Computed values

Task: estimate the DFT (LDA) result for KRb3Br2Cl2F4 (space group Amm2) (remark: doubtful: it includes the strain energy of another functional's geometry).
Answer: E_mix (ref. KRb3Cl4F4 and KRb3Br4F4, both Amm2) 0.553 meV atom⁻¹